{"compound": "H-capped Si(111) (one H per first-layer Si) functionalized with 2.6 Br per nm² by displacement of H", "system": "recoil ejection of Br from the surface, PKA: outermost Br with 1 Br–Si bond to the surface, direction: outward normal, cell: 1.15 nm², temperature: 0 K", "method": "HSE06 on r²SCAN geometries", "remark": "the same calculation in r2SCAN missed its lab check on differences between elements' cohesive energies", "neutral Br removal energy at frozen geometry [eV]": 3.62}